DFT results

Task: estimate the HSE12s result for Fe2Co2Cu5Au3 [Cm] (-0.5% biaxial strain in the (001) plane).
Answer: density of states within about 0.4 eV of the Fermi level 0.235 states/eV per atom, spin polarisation near the Fermi level -8.01 % and largest spin moment on one atom 3.521 μB